At the r²SCAN+rVV10 level, TlBiSn6Te8 in Fm-3m shows a mean atomic volume of 32 Å³ per atom.

At the r²SCAN+U level, MgMn2O3 in P-3m1 shows a mean atomic volume of 10 Å³ per atom.